First-principles data

YbReB4 [Cmmm]
functional: DFT-r2SCAN
energy of formation: -0.6 eV/atom

Na3NiO3 [Cc]
functional: DFT-r2SCAN
energy of formation: -1.3 eV/atom